Task: estimate the PBEsol result for Cd$_{4}$OSe$_{2}$S in Pc, no. 7.
Answer: electron band mass 0.05 m₀

Q: What does r2SCAN give for LiBaBi in P4/nmm, no. 129 (remark: doubtful)?
A: The electron band mass is 0.58 m₀.

Q: What does PBEsol give for MgPbTeSe in P-1, no. 2?
A: The electron band mass is 0.25 m₀.

Task: estimate the BEEF-vdW result for CdSnCl$_{6}$ in R-3, no. 148.
Answer: electron band mass 0.51 m₀

Task: estimate the r2SCAN result for Rb2CaZn2Se2S2 in Cm.
Answer: electron band mass 0.28 m₀

Task: estimate the r2SCAN result for ordered In$_{0.2}$Ga$_{0.8}$P$_{0.8}$Sb$_{0.2}$ in Imm2, no. 44.
Answer: electron band mass 0.32 m₀

Task: estimate the r²SCAN+rVV10 result for a 2D sheet of In$_{2}$SiS$_{2}$Se in P-1, no. 2 (2L) (remark: doubtful).
Answer: electron band mass 0.75 m₀

Task: estimate the r2SCAN result for Ga2AlP3 in C222 (remark: doubtful).
Answer: electron band mass 0.37 m₀

Task: estimate the PBEsol result for ZnCd$_{2}$Te$_{3}$ in Cmc2$_{1}$, no. 36.
Answer: electron band mass 0.07 m₀

Task: estimate the r²SCAN+rVV10 result for a 2D sheet of Pb$_{5}$S$_{2}$I$_{6}$ in C2/m, no. 12 (3L).
Answer: electron band mass 0.41 m₀

Task: estimate the LDA result for LaAgOSe in P4/nmm.
Answer: electron band mass 0.22 m₀

Task: estimate the r2SCAN result for Li2TlAsSe4 in I-42m.
Answer: electron band mass 1.80 m₀

Task: estimate the PBEsol result for KGeO$_{6}$I in P312, no. 149.
Answer: electron band mass 0.63 m₀

Task: estimate the rVV10 result for a 2D sheet of ordered Sn$_{0.5}$Ge$_{0.5}$Se in P2$_{1}$/c, no. 14 (2L) (remark: doubtful).
Answer: electron band mass 0.22 m₀

Task: estimate the r2SCAN result for Cd2BiSbO6 in R3.
Answer: electron band mass 0.74 m₀

Task: estimate the r2SCAN result for ordered Sc$_{0.5}$Ga$_{0.25}$Al$_{0.25}$N in C2/m, no. 12 (remark: doubtful).
Answer: electron band mass 0.46 m₀

Task: estimate the HSE06+D3 result for Zr$_{3}$S$_{5}$Te in R3, no. 146.
Answer: electron band mass 0.62 m₀

Q: What does WC give for CuAuB$_{2}$S$_{4}$ in P1, no. 1 (remark: doubtful)?
A: The electron band mass is 0.71 m₀.

Q: What does r²SCAN+rVV10 give for KPb$_{2}$C$_{2}$O$_{6}$F in P6$_{3}$/mmc, no. 194?
A: The electron band mass is 0.56 m₀.

Task: estimate the BEEF-vdW result for Na3GaI4 in I4/mmm.
Answer: electron band mass 0.33 m₀

Task: estimate the HSE12s result for ordered In$_{0.5}$Al$_{0.5}$As$_{0.25}$Sb$_{0.75}$ in P1, no. 1.
Answer: electron band mass 0.08 m₀

Q: What does rMS-RPBEl give for Ag2BiSbF8 in I4/mmm?
A: The electron band mass is 0.51 m₀.

Task: estimate the r2SCAN result for ordered K$_{2}$SiAs$_{0.5}$P$_{1.5}$ in Cm, no. 8.
Answer: electron band mass 0.76 m₀

Q: What does r2SCAN give for BeCd2ZnS4 in R3m?
A: The electron band mass is 0.22 m₀.

Q: What does r²SCAN+D3(BJ) give for a 2D sheet of BiTeCl in P6$_{3}$mc, no. 186 (3L)?
A: The electron band mass is 0.19 m₀.

Q: What does r²SCAN+rVV10 give for CaZnS$_{2}$ in Pmmn, no. 59?
A: The electron band mass is 0.48 m₀.

Q: What does rev-vdW-DF2 give for a 2D sheet of ZrSnSSe$_{3}$ in Pm, no. 6 (2L)?
A: The electron band mass is 0.56 m₀.

Q: What does r²SCAN+D3(BJ)-ATM give for ordered In$_{0.6}$Al$_{0.4}$As$_{0.2}$Sb$_{0.8}$ in I-4m2, no. 119?
A: The electron band mass is 0.05 m₀.

Q: What does r²SCAN+D3(BJ) give for ordered In$_{0.5}$Ga$_{0.5}$S in C2/m, no. 12?
A: The electron band mass is 0.21 m₀.

Q: What does WC give for K2IBr3 in C2/m?
A: The electron band mass is 0.87 m₀.

Q: What does r2SCAN give for Sn$_{2}$PbGe$_{2}$STe$_{4}$ in P1, no. 1?
A: The electron band mass is 0.22 m₀.

Task: estimate the HISS result for ordered Mg$_{0.2}$Cd$_{0.8}$Se in I-4, no. 82.
Answer: electron band mass 0.15 m₀